Calculated properties

At the PBEsol+D3(BJ) level, SrAu2Sn2 (#129) (on the lattice of SrAu2Zn2) shows a calculated band gap of 0.00 eV.
According to r²SCAN+D3(BJ), Bi3Se4 (#166) (-3% biaxial strain in the (0001) plane, other dimensions held) has a calculated band gap of 0.00 eV.
According to DFT (r2SCAN), Pd2BiTe3 (P-3m1) has a calculated band gap of 0.00 eV.
According to hybrid DFT (HSE06), Pb3Te2Br2 (#12) (-1.5% biaxial strain in the (001) plane) has a calculated band gap of 1.66 eV.